compound & symmetry & theory & atomic volume [Å³ per atom] \\
\hline
TiTe4 & P4/mcc & r²SCAN & 30.3 \\
ordered Sc2SiTe0.5Se0.5 & P2/m & GGA-PBEsol & 21.0 \\